Computed values

single Mg_Ru defect on a site 3.9 Å under the stepped (10-15) surface of Ru by r2SCAN+rVV10 on rescaled rev-vdW-DF2 geometries (remark: the same calculation in rev-vdW-DF2 missed its lab check on pure metals) -> energy to replace one ruthenium atom with magnesium using the elemental solids as reservoirs 0.48 eV
Rh_Ti in TiSi(210) (Si/Ti-terminated, site depth 5.1 Å), axes b < c < a by RPBE on rescaled rev-vdW-DF2 geometries (remark: the same calculation in rev-vdW-DF2 missed its lab check on pure metals) -> energy to replace one titanium atom with rhodium using the elemental solids as reservoirs 1.10 eV
Ti in place of one Mo atom 2.5 Å below the Mo(111) surface by rev-vdW-DF2 (remark: this method missed its lab check on pure metals) -> energy to replace one molybdenum atom with titanium using the elemental solids as reservoirs -0.65 eV, energy change on moving the impurity to this site from an equivalent site 5.2 Å below the surface -0.06 eV
As_Ti defect at a depth of 4.2 Å in Si-terminated C49-TiSi2(021), axes a < c < b by rev-vdW-DF2 (remark: this method missed its lab check on pure metals; the real surface would probably be partly covered by its own adatoms) -> substitutional incorporation energy (As source: gaseous AsH3 minus 3/2 H2, Ti sink: crystalline Ti) 3.77 eV
indium replacing one silicon atom 2.3 Å beneath the tetragonal MoSi2(110) surface terminated by molybdenum and silicon by BEEF-vdW on rescaled rev-vdW-DF2 geometries (remark: the same calculation in rev-vdW-DF2 missed its lab check on pure metals) -> substitutional incorporation energy (In source: gaseous InH3 minus 3/2 H2, Si sink: crystalline Si) 0.64 eV, energy change on moving the impurity to this site from an equivalent site 4.5 Å below the surface 0.11 eV